crystal  space group  system  method  remark  result
Fe-Co-Pd compound FeCo3Pd2  P3m1  (11-20) face, 7.8-Å-thick slab  EAM (force field)  -  surface energy 1.9 J/m²
FeCoP4 (iron cobalt phosphide)  P2/m  substitutional C impurity at the P site (next to 2 Co, 1 Fe and 1 P), 1 of 16 replaced  DFT-PBEsol  -  substitution energy E_sub 3.1 eV
Ba-Rh compound Ba3Rh  Cmcm  -  DFT-PBEsol  -  volume 40 Å3/atom
PtSSe  -  two-dimensional (2D) nanosheet  AM05  doubtful  E_vac − E_CBM 4.7 eV
HfZrO3 (hafnium zirconium oxide)  C2/m  -  DFT (r2SCAN)  -  ΔHf -3.2 eV per atom
Al6P2As3Sb  P3m1  neutral antisite P on the As sublattice (site 3 of 3), 48 atoms per supercell, pure elements as reference  MACE-MPA-0 (machine-learned potential)  -  defect formation enthalpy ΔHf -0.3 eV
Ga5PAs3Sb  Cm  (010) face, 6.0-Å-thick slab  hybrid DFT (HSE06)  -  calculated minimum vertical band gap 1.200 eV
Sr-Pd-Au-Sn compound SrPdAuSn2  Cmme  -  DFT (r2SCAN)  -  length of lattice vector a 6.635 Å; b lattice parameter 6.669 Å; lattice parameter c 10.87 Å